DFT results

Rb2Te [P63/mmc] by r²SCAN+rVV10 -> mean Bader basin volume (Rb) 30.4 Å³, mean Bader basin volume (Te) 62.9 Å³
Sr4ZnGa3 [Pmm2] by r²SCAN -> mean Bader basin volume (Sr) 23.9 Å³, mean Bader basin volume (Zn) 35.9 Å³, mean Bader basin volume (Ga) 39.2 Å³
La₃Rh₂Al₉ [Immm, No. 71] by r²SCAN -> mean Bader basin volume (La) 22.2 Å³, mean Bader basin volume (Rh) 27.5 Å³, mean Bader basin volume (Al) 17.6 Å³
Sc₂CrAl₃ [P6₃/mmc, No. 194] by r²SCAN -> mean Bader basin volume (Sc) 12.8 Å³, mean Bader basin volume (Cr) 20.5 Å³, mean Bader basin volume (Al) 20.6 Å³
La₄YS₄ [I4/m, No. 87] by r²SCAN+rVV10 -> mean Bader basin volume (La) 25.0 Å³, mean Bader basin volume (Y) 28.9 Å³, mean Bader basin volume (S) 27.7 Å³
NbMo₂O₆ [P4₂nm, No. 102] by r²SCAN+U -> mean Bader basin volume (Nb) 9.0 Å³, mean Bader basin volume (Mo) 11.4 Å³, mean Bader basin volume (O) 12.4 Å³
Zr₂RhAs [Amm2, No. 38] by r²SCAN -> mean Bader basin volume (Zr) 14.6 Å³, mean Bader basin volume (Rh) 22.7 Å³, mean Bader basin volume (As) 22.5 Å³
Ca2AgGe [P4/mmm] by r²SCAN -> mean Bader basin volume (Ca) 14.5 Å³, mean Bader basin volume (Ag) 31.5 Å³, mean Bader basin volume (Ge) 35.7 Å³
UTeI [Pmmn, No. 59] by r²SCAN+rVV10 -> mean Bader basin volume (U) 24.4 Å³, mean Bader basin volume (Te) 46.6 Å³, mean Bader basin volume (I) 51.4 Å³
CsKS₃ [Cmc2₁, No. 36] by r²SCAN+rVV10 -> mean Bader basin volume (Cs) 35.4 Å³, mean Bader basin volume (K) 21.9 Å³, mean Bader basin volume (S) 30.5 Å³
Sr₅In₅Sn [P-6m2, No. 187] by r²SCAN -> mean Bader basin volume (Sr) 23.6 Å³, mean Bader basin volume (In) 34.8 Å³, mean Bader basin volume (Sn) 68.3 Å³
HfNb₂Fe [Cmcm, No. 63] by r²SCAN -> mean Bader basin volume (Hf) 15.9 Å³, mean Bader basin volume (Nb) 18.4 Å³, mean Bader basin volume (Fe) 16.7 Å³